| crystal | space group | functional | result |
|---|---|---|---|
| NbPt3 | P6_3/mmc | GGA-PBEsol | elastic tensor component C33 449.3 GPa; elastic tensor component C44 75.95 GPa; maximum zone-centre vibrational frequency of the computational cell 190.0 1/cm; isotropic Poisson ratio (VRH) 0.329; longitudinal acoustic velocity (polycrystalline average) 4.835 km/s; aggregate shear-wave velocity VS 2.440 km/s |
| ZrWS2Te2 | P3m1 | rVV10 | elastic tensor component C33 46.81 GPa; elastic tensor component C44 7.94 GPa; isotropic Poisson ratio (VRH) 0.389 |
| CsRbPtH2 | R3m | GGA-PBEsol | elastic tensor component C33 23.24 GPa; elastic tensor component C44 4.21 GPa; isotropic Poisson ratio (VRH) 0.346; longitudinal acoustic velocity (polycrystalline average) 2.065 km/s; aggregate shear-wave velocity VS 1.002 km/s; elastic Debye temperature θD 109.4 K |
| Zr3Te5Se | R3 | HSE06+D3(BJ) | elastic tensor component C33 65.57 GPa; elastic tensor component C44 27.55 GPa; isotropic Poisson ratio (VRH) 0.174 |
| ScZnAlO4 | R3m | GGA-PBEsol | elastic tensor component C33 304.3 GPa; elastic tensor component C44 61.96 GPa; isotropic Poisson ratio (VRH) 0.333; longitudinal acoustic velocity (polycrystalline average) 7.945 km/s; aggregate shear-wave velocity VS 3.975 km/s; elastic Debye temperature θD 601.2 K |
| Zr3Sc2Zn | P4/mmm | GGA-PBEsol | elastic tensor component C33 110.0 GPa; elastic tensor component C44 54.39 GPa; isotropic Poisson ratio (VRH) 0.315; longitudinal acoustic velocity (polycrystalline average) 4.811 km/s; aggregate shear-wave velocity VS 2.502 km/s; elastic Debye temperature θD 302.1 K |
| Ta4MnCo | I422 | GGA-PBEsol | elastic tensor component C33 328.4 GPa; elastic tensor component C44 57.62 GPa; isotropic Poisson ratio (VRH) 0.376; longitudinal acoustic velocity (polycrystalline average) 4.571 km/s; aggregate shear-wave velocity VS 2.036 km/s; elastic Debye temperature θD 275.5 K |
| La2RhPd | P4/mmm | GGA-PBEsol | elastic tensor component C33 120.9 GPa; elastic tensor component C44 10.55 GPa; isotropically averaged Drude plasma energy 4.716 eV; Drude plasma frequency for light polarized in the basal plane 4.848 eV; c-axis Drude plasma frequency 4.440 eV; bulk resistivity × MFP, directional mean 12.89 10⁻¹⁶ Ω m² |
| Mg2SSe | R-3m | GGA-PBEsol | elastic tensor component C33 135.8 GPa; elastic tensor component C44 49.81 GPa; isotropic Poisson ratio (VRH) 0.221; longitudinal acoustic velocity (polycrystalline average) 6.230 km/s; aggregate shear-wave velocity VS 3.727 km/s; elastic Debye temperature θD 462.1 K |
| HfTaW2Mo4 | P4/mmm | GGA-PBEsol | elastic tensor component C33 437.0 GPa; elastic tensor component C44 93.00 GPa; isotropic Poisson ratio (VRH) 0.314; longitudinal acoustic velocity (polycrystalline average) 5.285 km/s; aggregate shear-wave velocity VS 2.751 km/s; elastic Debye temperature θD 362.8 K |
| YCuSn | P4/nmm | GGA-PBEsol | elastic tensor component C33 143.5 GPa; elastic tensor component C44 31.29 GPa; isotropically averaged Drude plasma energy 3.236 eV; Drude plasma frequency for light polarized in the basal plane 3.523 eV; c-axis Drude plasma frequency 2.567 eV; bulk resistivity × MFP, directional mean 25.63 10⁻¹⁶ Ω m² |
| VMo3N4 | P-3m1 | GGA-PBEsol | elastic tensor component C33 803.7 GPa; elastic tensor component C44 246.3 GPa; isotropic Poisson ratio (VRH) 0.237; longitudinal acoustic velocity (polycrystalline average) 8.949 km/s; aggregate shear-wave velocity VS 5.253 km/s; elastic Debye temperature θD 819.0 K |
| AlSbSiS | P3m1 | rev-vdW-DF2 | elastic tensor component C33 25.83 GPa; elastic tensor component C44 7.56 GPa; isotropic Poisson ratio (VRH) 0.255 |
| LiMgLaPd2 | I-4m2 | GGA-PBEsol | elastic tensor component C33 107.5 GPa; elastic tensor component C44 15.26 GPa; isotropic Poisson ratio (VRH) 0.366; longitudinal acoustic velocity (polycrystalline average) 3.844 km/s; aggregate shear-wave velocity VS 1.769 km/s; elastic Debye temperature θD 219.2 K |
| Sr2PBr | I4_1/amd | optB88-vdW | elastic tensor component C33 54.32 GPa; elastic tensor component C44 17.75 GPa; maximum zone-centre vibrational frequency of the computational cell 262.9 1/cm; isotropic Poisson ratio (VRH) 0.228; longitudinal acoustic velocity (polycrystalline average) 4.179 km/s; aggregate shear-wave velocity VS 2.482 km/s |
| W3SSe5 | P3m1 | GFN1-xTB (tight binding) | elastic tensor component C33 74.00 GPa; elastic tensor component C44 24.70 GPa; isotropic Poisson ratio (VRH) 0.231 |